At the RPBE level, a Si dangling bond (backed by three Si, a centre of the Pb family) near the interface of HfO2 on SiO2 on Si(110) (0.6 Å into the Si from interface 4, the lower (110) face of Si against SiO2, total charge 0, reaction: Si• + H2 → Si-H + H) (remark: one path at one site in one model; the released atom ends up bonded, not free; the same calculation in HSE06 missed its lab check) shows an activation barrier in the forward direction of 0.83 eV, an activation energy for the reverse reaction, Ea,r of 0.53 eV and a ΔE = E_final − E_initial of 0.30 eV.
At the r2SCAN+rVV10//rev-vdW-DF2 level, the reaction 5 Ti(C6H6)2(g) + 9 SiH2Cl2(g) → Ti5Si3(s) + 10 C6H6(g) + 6 SiHCl3(g) + 6 H2(g) (remark: this method missed its lab check, putting depositions too far uphill) shows a ΔE_elec of reaction of -6.32 eV, a reaction free energy ΔG(T = 200 °C, pi = 1 bar for each gas) of -10.76 eV, a reaction free energy ΔG(T = 300 °C, pi = 1 bar for each gas) of -11.66 eV and a reaction free energy ΔG(T = 400 °C, pi = 1 bar for each gas) of -12.56 eV.
According to r2SCAN ΔSCF on r2SCAN+rVV10 geometries, an F atom (bonded to Ta; F-Ta 1.88 Å; one of 3 alike) of intact adsorbed TaF5 on bare Si(100) in the p(2×2) buckled-dimer reconstruction (0.85 nm⁻² coverage) (remark: not checked against measurements; partly dissociated, with a bond stretched by over 18%; less sure, as electrons probably drifted into a level that the hole pulls down) has a F 1s chemical shift referenced to gas-phase TaF5, mean of 5 F bonded to Ta of -2.53 eV and a fluorine 1s shift, final-state (screening) part, relative to F bonded to Ta in gaseous TaF5, averaged over 5 such atoms of -2.18 eV.
At the r2SCAN meta-GGA level, N on P's site next to interstitial H in zinc-blende GaP (F-43m) (charge 0, C3v symmetry) shows a d(N–H) at the defect (64-atom host supercell, 1 k-point) of 1.048 Å and a total spin magnetic moment of 1 μ_B.
According to HSE06 on r2SCAN geometries, an O atom (bonded to 1 Ga and 3 Zn; 3.45 Å from the defect) at interstitial H (charge -1; as a hydroxyl; nearest metals Zn at 2.5 Å, Ga at 2.7 Å, Zn at 2.7 Å, In at 2.9 Å and In at 2.9 Å) in amorphous indium gallium zinc oxide with an atomic ratio of In:Ga:Zn = 2:1:3 (remark: such values missed their lab check; a learned potential made the glass; it may ionize in a larger cell; metals trap two of the electrons, and in HSE06 such forms are almost never as stable as charge +1; includes a lasting rearrangement of the glass) has a ¹⁷O QCC (C_Q) of -2.77 MHz.
According to r2SCAN meta-GGA, Cl_{i} migration in Ti2AlN (#194) (highest saddle for in-plane diffusion in (001), Cl coordinated by 3 Al, 3 Ti and 1 N) (remark: rough, from a coarse k-mesh) has a trace of the relaxation volume tensor of 14.2 Å3.
At the DD-PBE0 level, substitutional F on the O site in amorphous Ga-Zn-O (Ga:Zn = 1:2) (at an O position whose bonds to Zn were 1.96, 1.97, 1.99 and 2.00 Å long before the defect was created) (remark: a learned potential made the glass; not checked against measurements; one site in one model) shows a Fermi level, counted upwards from the conduction band minimum, at which the ion takes two electrons and parts into a neutral O vacancy and a distant ion (charge +1) of -0.22 eV.
According to r2SCAN on HSE06 geometries, nitrogen on the oxygen site next to chlorine on the oxygen site (NO–ClO) in alpha-alumina (#167) (charge +1, spin 1/2, about C1 symmetry, nucleus: Al with 4 O at 1.75 to 2.13 Å, 1 N at 2.02 Å and 1 Cl at 2.15 Å, 2.02 Å from the atom with the most spin) (remark: the isotropic part lacks core polarization) has a ²⁷Al Fermi contact coupling A_iso of 1.98 MHz and an axial part b of the aluminum-27 hyperfine interaction (A∥ = A_iso + 2b) of 2.70 MHz.
According to B3LYP-D4/C-PCM, the third TS of the aqueous Ti(OH)2F-OTi(OH)3 + H3PO4 reaction (Ti-O bond-breaking pathway, cluster model of TiO2) (3 further explicit waters, etchant at 1 mol/L, a path on which the metal first binds the new group; at this point: Ti-O breaks) (remark: the vibrations don't confirm a saddle) has a Ti–O distance to the leaving group of 3.137 Å and a magnitude of the imaginary frequency ν‡ of 30 cm-1.
At the harmonic transition-state theory on r2SCAN+rVV10//rev-vdW-DF2 level, the elementary step SiClI* → SiI* + Cl* at the Co/Si-terminated (110) surface of CoSi2 (remark: the same calculation in rev-vdW-DF2 missed its lab check on barriers; the barrier may be too low, as DFT didn't follow the whole path) shows a log10 k_fwd (s⁻¹) at 200 °C of 6.5, a log10 k_fwd (s⁻¹) at 300 °C of 7.6, a log10 k_fwd (s⁻¹) at 400 °C of 8.3 and a common logarithm of the rate constant of the back reaction in s⁻¹ per site, at 300 °C and unit coverages of 3.5.
According to transition-state theory on r2SCAN-D4//PBE0-D3(BJ), the gas-phase reaction AlMeCl2 + NH3 → AlCl2(NH2) + CH4 (remark: not checked against measurements; the barrier from the reactants' complex may be much higher) has a log10 of the reaction frequency per molecule (s⁻¹) in 100 Pa of co-reactant at 200 °C of 2.2, a log10 of the reaction frequency per molecule (s⁻¹) in 100 Pa of co-reactant at 300 °C of 2.2 and a log10 of the reaction frequency per molecule (s⁻¹) in 100 Pa of co-reactant at 400 °C of 2.2.
At the DD-PBE0 on HSE06 geometries level, a missing gallium atom next to selenium on the arsenic site (VGa–SeAs) in zincblende gallium arsenide (charge -1, spin 1/2, about Cs symmetry, nucleus: As with 4 Ga at 2.45 to 2.47 Å, 4.16 Å from the atom with the most spin, mean of 2 alike) (remark: probably depends on the cell's size) shows a site spin magnetisation (Voronoi-cell integration) of 0.022 electrons.
At the PBE0-D3(BJ)/SMD//B3LYP-D4 with 12 explicit outer waters level, the aqueous complex-formation reaction Mn(C2H4NO2)(H2O)4⁺ + C2H4NO2⁻ = Mn(C2H4NO2)2(H2O)2⁰ + 2 H2O (ligand, in any protonation state: glycinate) (remark: the same calculation in ωB97M-V/SMD missed its lab check; the method's mean absolute error on like measurements is 3.3 log units) shows a log10 of the association constant at 25 °C of 2.7.
According to PBEsol on HSE06+D3(BJ) geometries, an O dangling bond (backed by one Hf) (charge +1; 2.5 Å into the amorphous HfO2 from the interface; nearest its centre are O at 0.0 Å, O at 1.4 Å and Hf at 2.0 Å) in a stack of single-layer WS2 with an amorphous HfO2 overlayer (remark: atoms' shifts narrowly missed their lab check; one small model of the interface; atoms move off their sites) has an initial-state Hf 4f binding energy shift due to the defect, for a single atom 3.1 Å from the defect centre of 0.08 eV, an initial-state O 1s binding energy shift due to the defect, for a single atom 3.1 Å from the defect centre of 0.30 eV, a change in Hf 4f binding energy on introducing the defect (initial-state model, single atom, lower in value of 2 kinds of site 3.2 Å from the defect centre) of 0.08 eV, an initial-state Hf 4f core-electron binding energy shift (ΔCEBE) induced by the defect on one atom lying 3.2 Å from its centre, the higher in value of 2 classes at that radius of 0.29 eV, an initial-state Hf 4f binding energy shift due to the defect, for a single atom 3.3 Å from the defect centre of 0.41 eV and a change in O 1s binding energy on introducing the defect (initial-state model, single atom, lower in value of 2 kinds of site 3.4 Å from the defect centre) of 0.12 eV.
At the r2SCAN meta-GGA level, a missing nitrogen atom next to zinc on the aluminum site (VN–ZnAl) in wurtzite aluminum nitride (#186) (net charge +2 e) (remark: such values missed their lab check) shows an initial-state ΔEB(N 1s) w.r.t. perfect crystal (avg. of 2 atoms at r = 2.4 Å from defect center, lower-valued of 2 site types at this r) of 0.67 eV, an initial-state ΔEB(N 1s) w.r.t. perfect crystal (one atom at r = 2.4 Å from defect center, higher-valued of 2 site types at this r) of 0.81 eV, a N 1s core-electron binding energy shift ΔCEBE referenced to defect-free bulk (initial-state model, mean of 2 atoms at a distance of 3.3 Å from the defect centre) of 1.35 eV, an initial-state N 1s BE shift vs. pristine bulk (one atom, 3.8 Å from defect center) of 1.10 eV, a N 1s core-electron binding energy shift ΔCEBE referenced to defect-free bulk (initial-state model, mean of 2 atoms at a distance of 4.1 Å from the defect centre) of 1.30 eV and an initial-state N 1s BE shift vs. pristine bulk (one atom, 5.3 Å from defect center) of 1.54 eV.
According to transition-state theory on HSE06-D3(BJ)//r2SCAN+rVV10 with a ωB97M-V cluster correction, the reaction Ga(C2H5)2* → GaH(C2H5)* + C2H4(g) (β-hydride elimination; the group's β H atom goes to the Ga atom that bore the alkyl) at the two atoms of one dimer (Ge-Ga(C2H5)2 and Ge-H) on otherwise H-covered Si(001)-2×1, with its top layer of Ge (cell area 2.36 nm²) (remark: not checked against measurements) has a log10 of the first-order rate constant for barrier crossing in 1/s at 400 °C of 1.8, a log10 of the first-order rate constant for barrier crossing in 1/s at 600 °C of 4.2, a log10 of the first-order rate constant for barrier crossing in 1/s at 800 °C of 5.7 and a log10 of the first-order rate constant for barrier crossing in 1/s at 1000 °C of 6.8.